First-principles data

| Crystal | Symmetry | Method | Result |
|---|---|---|---|
| RhSr2As | P21/m | r2SCAN+rVV10 | sunlight absorbed by an opaque piece 58 %; daylight through a 10 nm film 34 %; width of hyperbolic range 0.00 eV; mean interband ε2 from 800 to 2500 nm 9.9 |
| AuSrBaGe2Si | Fmmm | r²SCAN | sunlight absorbed by an opaque piece 56 %; daylight through a 10 nm film 28 %; width of hyperbolic range 0.00 eV; mean interband ε2 from 800 to 2500 nm 22 |
| NbGaAl2 | I-4m2 | r²SCAN | sunlight absorbed by an opaque piece 49 %; daylight through a 10 nm film 19 %; width of hyperbolic range 0.00 eV; mean interband ε2 from 800 to 2500 nm 12 |
| Ba2GaGeAs | Pmmn | r2SCAN+rVV10 | sunlight absorbed by an opaque piece 62 %; daylight through a 10 nm film 35 %; width of hyperbolic range 0.00 eV; mean interband ε2 from 800 to 2500 nm 13 |
| ZnSc3N | Pm-3m | r²SCAN | sunlight absorbed by an opaque piece 54 %; daylight through a 10 nm film 23 %; mean interband ε2 from 800 to 2500 nm 17 |
| Y2Cu2P3 | C2/m | r²SCAN | sunlight absorbed by an opaque piece 56 %; daylight through a 10 nm film 27 %; width of hyperbolic range 0.00 eV; mean interband ε2 from 800 to 2500 nm 13 |
| Bi2HgBa2 | Cmc21 | r2SCAN+rVV10 | sunlight absorbed by an opaque piece 57 %; daylight through a 10 nm film 24 %; width of hyperbolic range 0.00 eV; mean interband ε2 from 800 to 2500 nm 6.4 |
| SnAg2Se3 | Imm2 | r2SCAN+rVV10 | sunlight absorbed by an opaque piece 73 %; daylight through a 10 nm film 60 %; width of hyperbolic range 0.00 eV; mean interband ε2 from 800 to 2500 nm 4.7 |
| Ga5CuMo2 | P-4m2 | r²SCAN | sunlight absorbed by an opaque piece 52 %; daylight through a 10 nm film 20 %; width of hyperbolic range 0.00 eV; mean interband ε2 from 800 to 2500 nm 12 |
| ZrAsH | P-6m2 | r²SCAN | sunlight absorbed by an opaque piece 54 %; daylight through a 10 nm film 17 %; width of hyperbolic range 0.00 eV; mean interband ε2 from 800 to 2500 nm 6.6 |
| Pt2ScB | P6222 | r²SCAN | sunlight absorbed by an opaque piece 49 %; daylight through a 10 nm film 24 %; width of hyperbolic range 0.00 eV; mean interband ε2 from 800 to 2500 nm 31 |
| AgMgAs | Pnma | r²SCAN | sunlight absorbed by an opaque piece 57 %; daylight through a 10 nm film 23 %; width of hyperbolic range 0.00 eV; mean interband ε2 from 800 to 2500 nm 4.2 |
| SrAl2Si2 | P63/mmc | r²SCAN | sunlight absorbed by an opaque piece 58 %; daylight through a 10 nm film 29 %; width of hyperbolic range 0.00 eV; mean interband ε2 from 800 to 2500 nm 3.7 |
| ScCaGe | P4/nmm | r²SCAN | sunlight absorbed by an opaque piece 59 %; daylight through a 10 nm film 29 %; width of hyperbolic range 0.00 eV; mean interband ε2 from 800 to 2500 nm 7.8 |
| Ta4CaS8 | P63/mmc | r²SCAN | sunlight absorbed by an opaque piece 70 %; daylight through a 10 nm film 63 %; width of hyperbolic range 0.70 eV; mean interband ε2 from 800 to 2500 nm 2.2 |
| AlInAu2Se4 | I-4 | r2SCAN+rVV10 | sunlight absorbed by an opaque piece 70 %; daylight through a 10 nm film 49 %; width of hyperbolic range 0.00 eV; mean interband ε2 from 800 to 2500 nm 2.8 |
| Ga2AgLa | Pnma | r²SCAN | sunlight absorbed by an opaque piece 40 %; daylight through a 10 nm film 14 %; width of hyperbolic range 0.00 eV; mean interband ε2 from 800 to 2500 nm 39 |
| ScAuSi | P-62m | r²SCAN | sunlight absorbed by an opaque piece 49 %; daylight through a 10 nm film 23 %; width of hyperbolic range 0.00 eV; mean interband ε2 from 800 to 2500 nm 27 |
| Fe4ZrSb | F-43m | r²SCAN | sunlight absorbed by an opaque piece 41 %; daylight through a 10 nm film 15 %; mean interband ε2 from 800 to 2500 nm 42 |
| Ni5La2C3 | P4/mbm | r²SCAN | sunlight absorbed by an opaque piece 51 %; daylight through a 10 nm film 36 %; width of hyperbolic range 0.00 eV; mean interband ε2 from 800 to 2500 nm 30 |
| Bi10Se3 | R-3m | r2SCAN+rVV10 | sunlight absorbed by an opaque piece 40 %; daylight through a 10 nm film 10 %; width of hyperbolic range 0.00 eV; mean interband ε2 from 800 to 2500 nm 31 |
| MgSnBi2 | I-42d | r2SCAN+rVV10 | sunlight absorbed by an opaque piece 58 %; daylight through a 10 nm film 37 %; width of hyperbolic range 0.00 eV; mean interband ε2 from 800 to 2500 nm 11 |
| B20 RhSi | P213 | r²SCAN | sunlight absorbed by an opaque piece 52 %; daylight through a 10 nm film 29 %; mean interband ε2 from 800 to 2500 nm 27 |
| La2BiN | P4/nmm | r2SCAN+rVV10 | sunlight absorbed by an opaque piece 64 %; daylight through a 10 nm film 38 %; width of hyperbolic range 0.00 eV; mean interband ε2 from 800 to 2500 nm 5.4 |